First-principles data

DFT (PBE) run on LaYTaNbO8 in C2, no. 5 finished: E_mix (ref. LaYNb2O8 and LaYTa2O8, both C2) = 0.996 meV per atom